DFT results

surface of amorphous InGaZnO4, initially clean, with HBr adsorbed at an areal density of 12.0 nm⁻², removal of one surface atom as InBr3(g), simulation cell with a 1.16 nm² cross-section parallel to the surface by HSE06//r2SCAN+rVV10 (remark: not checked against measurements; a rebuilt layer, which a real surface needn't reach; an upper bound; one patch of a glass that a learned potential made) → removal energy (at the easiest site found, with any ligands taken from the surface) 1.67 eV
a-InGaZnO (In:Ga:Zn = 4:2:3), O atom (bonded to 2 In and 2 Zn; 3.10 Å from the defect) at an O vacancy (charge 0; the missing O was bonded to 2 In and 1 Ga; nearest metals Ga at 1.4 Å, In at 1.8 Å, In at 2.3 Å, Zn at 2.7 Å and Zn at 3.4 Å) by r²SCAN (remark: not checked against measurements; a learned potential made the glass; with the core hole its sign may differ) → initial-state O 1s binding-energy shift (relative to its element's mean in the defect-free film) -0.19 eV, initial-state O 1s binding-energy shift (relative to the same atom without the defect) 0.15 eV